Computed values

| compound | case | method | on-site force constant of H (softest direction) [eV/Å²] | on-site force constant of H (intermediate direction) [eV/Å²] | on-site force constant of H (stiffest direction) [eV/Å²] |
|---|---|---|---|---|---|
| monoclinic HfO2 | point defect H_i, net charge -1 e | r²SCAN | 3.2 | 7.2 | 8.7 |